DFT results

compound; space group; case; functional; remark; result
amorphous InGaZnO4 (cooled at 3 K/ps); -; In atom (bonded to 5 O at 2.02 to 2.18 Å), defect-free, quenched sample 8; r2SCAN; "such values missed their lab check, which had only other elements; a learned potential made the glass"; "quadrupole coupling C_Q of ¹¹⁵In 352 MHz; field-gradient asymmetry η 0.69"
monoclinic ZrO2; P21/c; Ge on Zr's site next to interstitial F, in its lowest form at each charge; HSE06; not checked against measurements; "transition level above valence band (-1/-3) 3.93 eV; pressure coefficient of the transition level's height above the valence band (-1/-3) 49 meV/GPa; pressure coefficient of the transition level's depth below the conduction band (-1/-3) -52 meV/GPa"
peroxide-type STH defect (q = +2) in a-InGaZnO (In/Ga/Zn = 3/1/2); -; on atoms within a few Å of an O site at the top of the valence band, originally bonded to Zn at 1.86 Å, Zn at 1.92 Å, Zn at 1.96 Å; HISS; "a learned potential made the glass; not checked against measurements, and a related check on crystals missed; one site in one model"; "transition level below conduction band (+2/0) 1.65 eV; transition level above valence band (+2/0) 1.53 eV"
Ni at the Σ3 (112)[1-10] symmetric tilt grain boundary in fcc Cu; -; 1.6 solute atoms per nm²; RPBE; "the same calculation in r2SCAN missed its lab check; the solute's site lies off the boundary plane"; segregation energy from its most stable site in bulk Cu (negative if bound) (most stable site) -0.02 eV
the reaction SiH3OC(CH3)(CHC(CH3)(O))* → SiH2OC(CH3)(CHC(CH3)(O))* + H* on Si-terminated MnP-type RhSi(011) (axes b < a < c); -; -; RPBE//rev-vdW-DF2; "not checked against measurements; a lower, chelated state may have been missed"; reaction energy (each species adsorbed separately) -1.45 eV
free-standing (001) slab of polar orthorhombic (Pca21) HfO2 with 6 cation layers; -; polar axis c, at +3% biaxial strain, with 1 × (OH⁻ added on the positive face and H⁺ added on the negative face) per 28 Å² cell; PBEsol on r²SCAN+rVV10 geometries; "not checked against measurements; rough, as the bare film leaves this phase"; energy change from the bare film (per pair of charges put on the faces, taking up H2O, negative if favorable) -0.405 eV
HfO2/SiO2 gate stack on Si0.5Ge0.5(001) biaxially strained to Si; -; "Si atom (bonded to 2 O at 1.62 to 1.65 Å and 2 Si at 2.38 to 2.40 Å; 0.3 Å into the Si0.5Ge0.5 from the Si0.5Ge0.5/SiO2 interface at the channel's lower face) in a stack"; r²SCAN ΔSCF on HSE06 geometries; "atoms' shifts narrowly missed their lab check; one small model of the interface; the alloy is an ordered stand-in; the frozen core made Si's shifts 12% too large in test molecules"; core-level Si 2p binding-energy shift (relative to the mean line inside the Si0.5Ge0.5) 1.78 eV
aqueous cleavage of the Si-O bond of SiF2-O in the ring SiF2O(SiH2O)4 (a cluster model of SiO2) by H3PO4; -; 3 further explicit waters, etchant at 1 mol/L, associative path; ωB97M-V/C-PCM//B3LYP-D4; "this method missed its lab check; in ωB97M-V/SMD it lies below a neighboring minimum, so is no barrier from that side"; Gibbs energy of the second transition state relative to the separated reactants (H transfer, 25 °C) 53.7 kJ/mol
cubic AuAl2; Fm-3m; antisite mixing between the sublattices, long-range order parameter 0.74, where 1 is ordered and 0 random; LDA on PBEsol geometries; -; "density of states at the Fermi level 0.31 states/(eV atom); energy above the perfect crystal 0.143 eV/atom"
the reaction NbH2* → NbH* + H* on Si-terminated NbSi2(10-12); -; -; r²SCAN+rVV10//rev-vdW-DF2; "the same calculation in rev-vdW-DF2 missed its lab check; the surface itself rearranges"; activation barrier from the adsorbed reactant 0.49 eV
hexagonal Ru; P6_3/mmc; (0001) I3 (T2) stacking fault; r2SCAN; rough; expansion normal to the fault 0.08 Å
amorphous SiO2 with 4.1 OH per nm²; -; "reaction [C4H7O2]* + HfCl4 → Cl* + [C4H7O2]HfCl3 at a full inhibitor layer of butanoic acid (bound by nPrCOOH + OH* → C4H7O2* + H2O; 3.4 per nm²), 1.45 nm² cell, gas at 10 Pa"; transition-state theory on r²SCAN+rVV10; "not checked against measurements; an unconfirmed saddle; one patch of a glass that a learned potential made; the separated products may be too high; the slab has a lower form; with estimated vibrations"; "log10 of the net rate per site in s⁻¹, ignoring competing reactions (150 °C) -5.9; log10 of the net rate per site in s⁻¹, ignoring competing reactions (250 °C) -2.3; log10 of the net rate per site in s⁻¹, ignoring competing reactions (350 °C) -0.4"